DFT results

Crystal & Symmetry & Theory & ΔH_mix relative to PbSe (Fm-3m) and PbTe (Fm-3m) [meV/atom] \\
\hline
tetragonal ordered PbTe0.5Se0.5 & No. 123 & GGA-PBEsol & 31.60 \\